DFT results

Calculations on SrSnZr2O6 in P4/mmm with vdW-DF-C09 yield a volume per atom of 14 Å3/atom.

Calculations on Sr₂HfSnO₆ in #87 (at 6 GPa) with DFT-PBE yield a volume per atom of 13 Å3/atom.